{"formula": "tetragonal TiSi3C4", "sg": "#115", "xc": "SevenNet-0 (machine-learned potential)", "bulk modulus B [GPa]": 201}
{"formula": "defect chalcopyrite cadmium gallium sulfide", "sg": "#82", "xc": "LDA", "remark": "doubtful: it includes the strain energy of another functional's geometry", "enthalpy of formation [eV/atom]": -0.8}
{"formula": "cubic PbWF6", "sg": "#225", "case": "in the unit cell of CaWF6", "xc": "PET-MAD-S 1.6 (machine-learned potential)", "remark": "without LO-TO splitting", "ω_max(Γ) [1/cm]": 733}
{"formula": "tetragonal FeRhSi2", "sg": "#123", "case": "in the unit cell of FeCoSi2", "xc": "r2SCAN", "remark": "without LO-TO splitting", "ω_max(Γ) [1/cm]": 446}
{"formula": "tetragonal V2Pb", "sg": "#139", "case": "in the unit cell of Ta2Pb", "xc": "PBEsol", "remark": "without LO-TO splitting", "ω_max(Γ) [1/cm]": 186}
{"formula": "MgSrAu2Zn2", "sg": "P-3m1", "xc": "HSE06", "theoretical band-gap energy [eV]": 0.0}
{"formula": "tetragonal CsKNa2S2", "sg": "#99", "xc": "PET-OMat-S (machine-learned potential)", "min. optical phonon freq. at Γ (imag. as negative) [1/cm]": 66.89}
{"formula": "trigonal Ti6O", "sg": "#162", "case": "+2.4% uniaxial strain parallel to [0001]", "xc": "GFN1-xTB (tight binding)", "min. optical phonon freq. at Γ (imag. as negative) [1/cm]": 152.2}
{"formula": "rhombohedral Y2SiS", "sg": "#166", "xc": "r2SCAN", "crystallographic density Dx [g/cm3]": 4.220, "⟨dNN⟩ [Å]": 2.853, "cell length a [Å]": 4.032, "lattice constant c [Å]": 19.96, "average Y-site bond length (6 nearest neighbors) [Å]": 2.861}
{"formula": "orthorhombic PbSiO4", "sg": "#20", "xc": "PBEsol", "isotropic shear modulus μ (Hill approximation) [GPa]": 10.96, "VRH-averaged elastic modulus E [GPa]": 27.00, "highest zone-center phonon frequency of the computed cell [1/cm]": 972.4, "Hill-averaged Poisson ratio": 0.232, "polycrystalline longitudinal sound velocity [km/s]": 2.371, "shear sound speed (polycrystalline) [km/s]": 1.401}
{"formula": "hexagonal YSH", "sg": "#194", "xc": "PBEsol", "enthalpy of formation [eV/atom]": -1.7}
{"formula": "trigonal germanium disulphide", "sg": "#152", "case": "-1.5% biaxial strain parallel to (0001)", "xc": "HSE06", "remark": "without LO-TO splitting", "ω_max(Γ) [1/cm]": 423}
{"formula": "tetragonal TiIr2Ga", "sg": "#123", "xc": "PBEsol", "density of electronic states g(E) within roughly 0.2 eV on either side of the Fermi level [states/eV per atom]": 0.541, "average electron speed at the Fermi level [10⁵ m/s]": 5.348, "isotropic shear modulus μ (Hill approximation) [GPa]": 97.70, "VRH-averaged elastic modulus E [GPa]": 259.0, "C11 [GPa]": 414.7, "C12 [GPa]": 132.3}
{"formula": "orthorhombic SiS2", "sg": "Ibam", "case": "-1.5% uniaxial strain along [010]", "xc": "optB88-vdW", "theoretical direct band gap [eV]": 2.700}
{"formula": "ScInN2", "sg": "R3m", "case": "-0.75% uniaxial strain along [0001]", "xc": "r2SCANh", "theoretical band-gap energy [eV]": 2.2}
{"formula": "tetragonal Al5As2Sb3", "sg": "#119", "xc": "r2SCANh", "theoretical direct band gap [eV]": 1.576}